* La14AlSn in No. 123, neutral La vacancy defect (Vac_La) (site 2 of 5), 32-atom cell, from the pure elements: r2SCAN+SOC (remark: doubtful: it includes the strain energy of another functional's geometry) defect formation energy 1.28 eV
* VMoF6 in No. 148, neutral Mo vacancy defect (Va_Mo), 32-atom cell, from the pure elements: HSE06 (remark: doubtful: two programs disagree under PBEsol) defect formation energy 4.53 eV